Simulation summary

At the DFT-r2SCAN level, WTa4Nb2 in Cm shows an average distance from Nb to its 8 nearest neighbors of 2.839 Å and an average distance from Ta to its 8 nearest neighbors of 2.854 Å.
At the DFT-r2SCAN level, Ta4Nb3W3 in Amm2 shows an average distance from Nb to its 8 nearest neighbors of 2.832 Å.